DFT results

formula & system & functional & remark & proportion of sites with equilibrium charge state +2 [%] & proportion of sites with equilibrium charge state 0 [%] \\
\hline
oxygen vacancy in amorphous In–Ge–O (In:Ge = 5:1) & sample of 21 electron-trapping sites, Fermi energy at the conduction band edge & HSE06 (relaxed in HSE06) & a learned potential made the glass; not checked against measurements & 86 & 14 \\